hybrid DFT (HSE06) gives a Sb dopant on a Se site (Sb_Se) in ZnSe (charge -1) an on-site force constant of Sb (in any direction) of 11.9 eV/Å².